First-principles data

compound	space group	system	method	remark	substitution energy [eV]
GeInO7ScSi	P1, No. 1	fluorine dopant on an oxygen site (site 2 of 7), site fraction 1/21	r2SCAN	doubtful: it includes the strain energy of another functional's geometry	1.4
GaIn3Se2Te2	P3m1, No. 156	bromine dopant on a selenium site (next to 3 Ga), site fraction 1/8	PBE+D3(BJ)	doubtful	0.2